First-principles data

In(OH)₂(H₂O)-SbH₂ + H₂O₂ reaction in water (In–Sb bond oxidation, cluster model of InSb), 3 further explicit waters, etchant at 1 mol/L, multistep oxidation by ωB97M-V/SMD//B3LYP-D4 (remark: this method missed its lab check; probably too high, as this functional overestimates saddles with a long O-O bond; includes the metal's uptake of water; the metal may hold too few waters) → TS2 free energy at 25 °C referenced to infinitely separated reactants (Sb-O bond making, In-Sb and O-O bond breaking, H transfer) 100.6 kJ mol⁻¹
initially clean Au(100) after adsorption of 3.0 H atoms per nm², removal of one surface atom as Au(g), 1.34 nm² cell by rev-vdW-DF2//r²SCAN+rVV10 (remark: not checked against measurements; an upper bound) → energy cost of removal at the easiest site found, with any ligands abstracted from the surface 4.00 eV
amorphous HfO2 on monolayer MoS2, O atom (bonded to 2 Hf at 1.91 to 1.97 Å with an angle of 122°; 2.3 Å from the defect's centre; 1.2 Å into the amorphous HfO2 from the interface) at an O vacancy (charge +2; 3.1 Å into the amorphous HfO2 from the interface) in a stack by r²SCAN ΔSCF on HSE06+D3(BJ) geometries (remark: atoms' shifts narrowly missed their lab check; one small model of the interface) → O 1s core-level shift (CLS) referenced to the same atom in the defect-free cell 0.98 eV
Nb adatom at a close-packed Ag(100) step by transition-state theory on PBEsol with r²SCAN+rVV10's prefactor (remark: the same calculation in r2SCAN+rVV10 missed its lab check on barriers; the adatom is metastable, as it's lower once it enters or rearranges the surface) → rate constant k(25 °C) per path for hops along the step's lower edge 130000 s⁻¹, rate constant k(100 °C) per path for hops along the step's lower edge 3.9e+06 s⁻¹, rate constant k(250 °C) per path for hops along the step's lower edge 1.8e+08 s⁻¹, rate constant k(400 °C) per path for hops along the step's lower edge 1.5e+09 s⁻¹
the gas-phase ligand exchange Ni(EtCp)2 + AlCl3 → Ni(EtCp)Cl + Al(EtCp)Cl2 by transition-state theory with Eckart tunneling on PBE0-D3(BJ)//ωB97X-D3(BJ) (remark: not checked against measurements; overstated, as the saddle lies below the reactants) → base-10 logarithm of the limiting high-pressure rate constant k_∞ in cm³ molecule⁻¹ s⁻¹ at 100 °C -14.3, base-10 logarithm of the limiting high-pressure rate constant k_∞ in cm³ molecule⁻¹ s⁻¹ at 200 °C -13.0, base-10 logarithm of the limiting high-pressure rate constant k_∞ in cm³ molecule⁻¹ s⁻¹ at 300 °C -12.6, base-10 logarithm of the limiting high-pressure rate constant k_∞ in cm³ molecule⁻¹ s⁻¹ at 400 °C -13.0
β-trisilicon tetranitride, (Mg_Si + Hᵢ) complex, net spin 1 μB at charge -2 and 0 μB at charge -3 by DFT (r2SCAN) (remark: one charge is never the lowest (negative U); it has rearranged away from the named sites; the pair isn't bound at some charges; this method missed its lab check) → (-2/-3) level relative to the valence band maximum 3.03 eV, (-2/-3) level's depth below the conduction band minimum 1.96 eV
hafnon (hafnium(IV) silicate), (Al_Si + Ti_Hf) complex, charge 0, spin 1/2, about Cs symmetry, nucleus: Si with 4 O at 1.61 to 1.64 Å, 3.88 Å from the atom with the most spin by hybrid DFT (HSE06) (remark: the isotropic part lacks core polarization) → isotropic part of the ²⁹Si hyperfine tensor 1.25 MHz, b(²⁹Si) (A∥ = a + 2b) -0.22 MHz
wurtzite GaN in P63mc, B on Ga's site next to Cd on Ga's site, charge -1, C1 symmetry, local vibrational mode: the 3rd highest of 7 by DFT (r2SCAN) (remark: may lie within the host's longitudinal optical band) → harmonic frequency ω 757 cm-1, mode wavenumber in the harmonic approximation (defect B as B-10 rather than B-11) 766 cm-1
hydroxylated monoclinic HfO2(-111), with 2.3 terminal OH and 2.3 bridging OH per nm², band of the torsion of OH bonded to Hf (mixed with the motion of the slab's own bonds; one mode per cell) at the reacting site before the step O-H* + MoOCl4 → O-MoOCl3* + HCl, 1.3 nm² cell by DFT-PBEsol (remark: such values missed their lab check in r2SCAN+rVV10; other bonds also changed, which the equation doesn't show; less sure, as it couples to atoms that were held) → harmonic frequency ω 553 cm-1
one-electron reduction of aqueous [WO₂F₄]²⁻ to [WO₂F₄]³⁻ by ωB97M-V/C-PCM//B3LYP-D4 with no outer waters and a literature proton hydration energy (remark: the same calculation in ωB97M-V/SMD missed its lab check) → standard potential E° vs. SHE -2.22 V
chlorine incorporated in place of oxygen in an amorphous Ga-Zn-O network (Ga-to-Zn ratio of 1 to 5), mean over sites, Fermi level at the conduction band minimum, against ½Cl2 and ½O2 by HSE06 (relaxed in HSE06) (remark: a learned potential made the glass; not checked against measurements) → formation energy in charge state +1 1.73 eV
zinc blende gallium monophosphide in F4̄3m, #216, (S_P + V_Ga) complex, charge 0, spin 1, about C3v symmetry, nucleus: P with 3 Ga at 2.34 to 2.36 Å, with the most spin, mean of 3 alike by DD-PBE0 on HSE06 geometries (remark: the isotropic part lacks core polarization) → ³¹P isotropic hyperfine interaction a_iso 209 MHz, ³¹P anisotropic hyperfine coupling constant b (A∥ = a + 2b) 70.3 MHz